LAK on r2SCAN geometries gives an O atom (bonded to 2 In and 2 Ga; 2.59 Å from the defect) at an O vacancy holding two H (charge 0; as two H on metals; the missing O was bonded to 2 In and 1 Zn; nearest metals In at 2.0 Å, Zn at 2.1 Å, In at 2.1 Å, Zn at 3.6 Å and Zn at 3.6 Å) in low-density a-InGaZnO$_{4}$ (ρ = 5.53 g/cm³) (remark: such values missed their lab check; a learned potential made the glass) a quadrupole coupling C_Q of ¹⁷O of -2.55 MHz.